Simulation summary

With PBEsol, we obtain for perovskite SrTiO3 with 1 Hf for Ti in 4 formula units ((001) film at +1% biaxial strain, space group P1, pseudocubic axes a ≤ b, single domain at 0 K and fixed strain) (remark: the same calculation in r2SCAN+rVV10 missed its lab check; for one orientation of the dopants; seems to include a switch that may be irreversible; the cell is polar, so this may be a frozen ferroelectric's response; r2SCAN+rVV10 missed a lab check of how strain shifts anatase's soft mode; omits the quantum motion that keeps real SrTiO3 non-polar) an out-of-plane induced polarization at 1 MV/cm (softer sense) of 27.55 μC/cm² and an energy stored per unit volume at a through-thickness field of 1 MV/cm of the softer polarity of 10.81 J/cm³.
With PBEsol, we obtain for perovskite-structured PbTiO₃ ((001) film at -1% biaxial strain, space group Cm, pseudocubic axes a ≤ b, single domain at 0 K and fixed strain) (remark: the same calculation in r2SCAN+rVV10 missed its lab check; functionals give different space groups; the field probably drives it into or near another form; the cell is polar, so this may be a frozen ferroelectric's response; r2SCAN+rVV10 missed a lab check of how strain shifts anatase's soft mode) an out-of-plane induced polarization at 1 MV/cm (softer sense) of 23.54 μC/cm² and an energy stored per unit volume at a through-thickness field of 1 MV/cm of the softer polarity of 14.09 J/cm³.
With PBEsol, we obtain for TiO₂ in the rutile structure with Al on 1 of the Ti sites and H on 1 of the interstitial sites in 8 formula units (lowest arrangement found, (110) film at +2% biaxial strain, space group P1, the ideal rutile cell's axes a ≤ b, single domain at 0 K and fixed strain) (remark: the same calculation in r2SCAN+rVV10 missed its lab check; the cell is polar, so this may be a frozen ferroelectric's response; r2SCAN+rVV10 missed a lab check of how strain shifts anatase's soft mode; undoped rutile TiO2 comes out much too soft) an out-of-plane induced polarization at 1 MV/cm (softer sense) of 9.19 μC/cm² and an energy stored per unit volume at a through-thickness field of 1 MV/cm of the softer polarity of 4.38 J/cm³.
Calculations on a cell of 16 MgO formula units in the NaCl structure with 1 Be substituting for Mg ((001) film at -1% biaxial strain, space group Cm, pseudocubic axes a ≤ b, single domain at 0 K and fixed strain) with PBEsol (remark: not checked against measurements; r2SCAN+rVV10 missed a lab check of how strain shifts anatase's soft mode; r2SCAN+rVV10 misses the rise in permittivity seen in real (Be,Mg)O films) yield an out-of-plane induced polarization at 1 MV/cm (softer sense) of 0.93 μC/cm² and an energy stored per unit volume at a through-thickness field of 1 MV/cm of the softer polarity of 0.47 J/cm³.
Calculations on perovskite SrTiO₃ with 3 Sr replaced by Ba in a supercell of 4 formula units (lowest arrangement found, (001) film clamped to the lattice of SrRuO3, space group P4mm, pseudocubic axes a ≤ b, single domain at 0 K and fixed strain) with PBEsol (remark: the same calculation in r2SCAN+rVV10 missed its lab check; for one orientation of the dopants; the cell is polar, so this may be a frozen ferroelectric's response; r2SCAN+rVV10 missed a lab check of how strain shifts anatase's soft mode; omits the quantum motion that keeps real SrTiO3 non-polar) yield an out-of-plane induced polarization at 1 MV/cm (softer sense) of 2.60 μC/cm² and an energy stored per unit volume at a through-thickness field of 1 MV/cm of the softer polarity of 1.32 J/cm³.
Calculations on perovskite SrTiO3 with 1 La for Sr and 1 Al for Ti in 4 formula units (lowest arrangement found, (001) film at +1% biaxial strain, space group P1, pseudocubic axes a ≤ b, single domain at 0 K and fixed strain) with LDA (remark: the same calculation in r2SCAN+rVV10 missed its lab check; for one orientation of the dopants; the cell is polar, so this may be a frozen ferroelectric's response; r2SCAN+rVV10 missed a lab check of how strain shifts anatase's soft mode; omits the quantum motion that keeps real SrTiO3 non-polar) yield an out-of-plane induced polarization at 1 MV/cm (softer sense) of 4.65 μC/cm² and an energy stored per unit volume at a through-thickness field of 1 MV/cm of the softer polarity of 2.32 J/cm³.
Calculations on rutile TiO₂ with 2 Al_Ti and 1 V_O per 8-f.u. cell (lowest arrangement found, (110) film at 0% biaxial strain, space group Cm, the ideal rutile cell's axes a ≤ b, single domain at 0 K and fixed strain) with PBEsol (remark: the same calculation in r2SCAN+rVV10 missed its lab check; r2SCAN+rVV10 missed a lab check of how strain shifts anatase's soft mode; undoped rutile TiO2 comes out much too soft) yield an out-of-plane induced polarization at 1 MV/cm (softer sense) of 2.58 μC/cm² and an energy stored per unit volume at a through-thickness field of 1 MV/cm of the softer polarity of 1.30 J/cm³.
Calculations on perovskite SrTiO₃ with 1 Sr replaced by Ba in a supercell of 4 formula units ((001) film clamped to the lattice of LaNiO3, space group Cmm2, pseudocubic axes a ≤ b, single domain at 0 K and fixed strain) with PBEsol (remark: the same calculation in r2SCAN+rVV10 missed its lab check; for one orientation of the dopants; the cell is polar, so this may be a frozen ferroelectric's response; r2SCAN+rVV10 missed a lab check of how strain shifts anatase's soft mode; omits the quantum motion that keeps real SrTiO3 non-polar) yield an out-of-plane induced polarization at 1 MV/cm (softer sense) of 3.06 μC/cm² and an energy stored per unit volume at a through-thickness field of 1 MV/cm of the softer polarity of 1.55 J/cm³.
With LDA, we obtain for a cell of 16 MgO formula units in the NaCl structure with 1 Be substituting for Mg ((111) film clamped to the lattice of TiN, space group Cm, pseudocubic axes a ≤ b ≤ c, single domain at 0 K and fixed strain) (remark: not checked against measurements; r2SCAN+rVV10 missed a lab check of how strain shifts anatase's soft mode; r2SCAN+rVV10 misses the rise in permittivity seen in real (Be,Mg)O films) an out-of-plane induced polarization at 1 MV/cm (softer sense) of 0.79 μC/cm² and an energy stored per unit volume at a through-thickness field of 1 MV/cm of the softer polarity of 0.40 J/cm³.
Calculations on rutile TiO2 with 2 Ga for Ti and 1 O vacancy in 8 formula units (lowest arrangement found, (110) film clamped to the lattice of RuO2, space group P1, the ideal rutile cell's axes a ≤ b, single domain at 0 K and fixed strain) with PBEsol (remark: the same calculation in r2SCAN+rVV10 missed its lab check; for one orientation of the dopants; the cell is polar, so this may be a frozen ferroelectric's response; r2SCAN+rVV10 missed a lab check of how strain shifts anatase's soft mode; undoped rutile TiO2 comes out much too soft) yield an out-of-plane induced polarization at 1 MV/cm (softer sense) of 9.84 μC/cm² and an energy stored per unit volume at a through-thickness field of 1 MV/cm of the softer polarity of 5.54 J/cm³.
Calculations on perovskite-structured SrTiO₃ ((111) film clamped to the lattice of SrMoO3, space group P1, pseudocubic axes a ≤ b ≤ c, single domain at 0 K and fixed strain) with LDA (remark: the same calculation in r2SCAN+rVV10 missed its lab check; functionals give different space groups; seems to include a switch that may be irreversible; the cell is polar, so this may be a frozen ferroelectric's response; r2SCAN+rVV10 missed a lab check of how strain shifts anatase's soft mode; omits the quantum motion that keeps real SrTiO3 non-polar) yield an out-of-plane induced polarization at 1 MV/cm (softer sense) of 32.54 μC/cm² and an energy stored per unit volume at a through-thickness field of 1 MV/cm of the softer polarity of 5.89 J/cm³.
With r²SCAN+rVV10 with PBEsol's Born charges and ε∞, we obtain for La/Al co-doped SrTiO₃ perovskite (1 La replacing Sr and 1 Al replacing Ti per 4 f.u.) (lowest arrangement found, (001) film clamped to the lattice of SrVO3, space group P2, pseudocubic axes a ≤ b, single domain at 0 K and fixed strain) (remark: this method missed its lab check; for one orientation of the dopants; r2SCAN+rVV10 missed a lab check of how strain shifts anatase's soft mode; omits the quantum motion that keeps real SrTiO3 non-polar) an out-of-plane induced polarization at 1 MV/cm (softer sense) of 6.01 μC/cm² and an energy stored per unit volume at a through-thickness field of 1 MV/cm of the softer polarity of 2.94 J/cm³.
With PBEsol, we obtain for the rutile phase of TiO₂ ((101) film at +3% biaxial strain, space group P1, the ideal rutile cell's axes, single domain at 0 K and fixed strain) (remark: the same calculation in r2SCAN+rVV10 missed its lab check; the field probably drives it into or near another form; r2SCAN+rVV10 missed a lab check of how strain shifts anatase's soft mode; undoped rutile TiO2 comes out much too soft) an out-of-plane induced polarization at 1 MV/cm (softer sense) of 37.29 μC/cm² and an energy stored per unit volume at a through-thickness field of 1 MV/cm of the softer polarity of 19.99 J/cm³.
Calculations on perovskite-structured BaTiO₃ ((001) film at -2% biaxial strain, space group P4mm, pseudocubic axes a ≤ b, single domain at 0 K and fixed strain) with LDA (remark: the same calculation in r2SCAN+rVV10 missed its lab check; the cell is polar, so this may be a frozen ferroelectric's response; r2SCAN+rVV10 missed a lab check of how strain shifts anatase's soft mode) yield an out-of-plane induced polarization at 1 MV/cm (softer sense) of 2.37 μC/cm² and an energy stored per unit volume at a through-thickness field of 1 MV/cm of the softer polarity of 1.20 J/cm³.
Calculations on a cell of 16 MgO formula units in the NaCl structure with 2 Be substituting for Mg (one quasi-random cell, (001) film at -1% biaxial strain, space group P1, pseudocubic axes a ≤ b, single domain at 0 K and fixed strain) with r²SCAN+rVV10 with PBEsol's Born charges and ε∞ (remark: not checked against measurements; r2SCAN+rVV10 missed a lab check of how strain shifts anatase's soft mode; r2SCAN+rVV10 misses the rise in permittivity seen in real (Be,Mg)O films) yield an out-of-plane induced polarization at 1 MV/cm (softer sense) of 0.82 μC/cm² and an energy stored per unit volume at a through-thickness field of 1 MV/cm of the softer polarity of 0.41 J/cm³.
Calculations on rutile TiO₂ with 2 Y_Ti and 1 V_O per 8-f.u. cell (lowest arrangement found, (110) film clamped to the lattice of RuO2, space group Cm, the ideal rutile cell's axes a ≤ b, single domain at 0 K and fixed strain) with PBEsol (remark: the same calculation in r2SCAN+rVV10 missed its lab check; the rutile cell is partly reconstructed; for one orientation of the dopants; the cell is polar, so this may be a frozen ferroelectric's response; r2SCAN+rVV10 missed a lab check of how strain shifts anatase's soft mode; undoped rutile TiO2 comes out much too soft) yield an out-of-plane induced polarization at 1 MV/cm (softer sense) of 1.05 μC/cm² and an energy stored per unit volume at a through-thickness field of 1 MV/cm of the softer polarity of 0.53 J/cm³.